Calculations on BaSrP2O7 (Cmc21) with PBEsol ΔSCF yield a Stokes shift of Ce(III) luminescence of 0.30 eV. Calculations on CaSiN$_{2}$ (I$\bar{4}$2d, no. 122) with PBEsol ΔSCF yield a Stokes shift of Ce(III) luminescence of 0.17 eV. Calculations on Na$_{2}$CaP$_{4}$O$_{12}$ (P4/nbm, no. 125) with PBEsol ΔSCF yield a Stokes shift of Ce(III) luminescence of 0.09 eV. With PBEsol ΔSCF, we obtain for matlockite-type SrIF a Stokes shift of Ce(III) luminescence of 0.15 eV and a depth of the Ce³⁺ 5d level below the conduction band minimum of 1.75 eV. With PBEsol ΔSCF, we obtain for Sr3H2(BH4)2F2 (P21/c) a Stokes shift of Ce(III) luminescence of 0.50 eV.